DFT results

formula & symmetry & case & functional & remark & result & experimental value \\
\hline
Hf3Rh3SiGe2 & P-6 & - & DFT (LDA) & doubtful: it includes the strain energy of another functional's geometry & mixing enthalpy with respect to P-62m HfRhGe and P-62m HfRhSi 1.910 meV per atom & - \\
B3 MgO & - & - & PET-OMat-S (machine-learned potential) & - & shear modulus (VRH average) 52.72 GPa; VRH-averaged elastic modulus E 136.9 GPa; elastic constant C$_{11}$ 150.5 GPa; elastic constant C$_{12}$ 94.85 GPa; elastic constant C$_{44}$ 80.76 GPa & MgO (Fm-3m): shear modulus 130.8 GPa; MgO (phase not stated): Young's modulus 310 GPa (single crystal, 298 K, whisker, along whisker axis) \\
orthorhombic SrTaNO$_2$ & Pmc2$_1$, #26 & - & DFT-r2SCAN & doubtful: it includes the strain energy of another functional's geometry & ΔE$_f$ -2.68 eV atom⁻¹ & - \\
quadruple perovskite SrCu$_3$Sn$_4$O$_{12}$ & - & point defect Ag$_{Cu}$, 1 in every 6 substituted & DFT-PBE & doubtful & average distance from the impurity site to the 4 nearest atoms 2.156 Å & - \\